DFT results

## AlN, substitutional B impurity at the Al site neighboring the Al vacancy, in its lowest form at each charge
HSE06 results
remark: not checked against measurements
relaxation volume (charge -1, Fermi level at the valence band top): -6.3 Å³
relaxation volume (charge -1, Fermi level at the conduction band bottom): -13.3 Å³
slope of the formation energy with tensile biaxial strain in the (001) plane (charge -1, Fermi level at the valence band top): -38 meV/%
slope of the formation energy with tensile strain under uniaxial stress along [100] (charge -1, Fermi level at the valence band top, minimum over orientations): -40 meV/%
slope of the formation energy with tensile strain under uniaxial stress along [100] (charge -1, Fermi level at the valence band top, maximum over orientations): 10 meV/%